{"compound": "single N_Ru defect on a site 0.8 Å under the stepped (10-15) surface of Ru", "system": "N relaxes off the site", "method": "rev-vdW-DF2", "remark": "metastable, as a structure with a displaced host atom lies over 1 eV lower", "height of N above the clean surface's top atoms [Å]": 0.57, "displacement of N from the lattice site [Å]": 2.20, "distance from N to the nearest Ru [Å]": 1.79, "Bader charge of N [e]": -0.74, "largest displacement of a host atom [Å]": 0.18}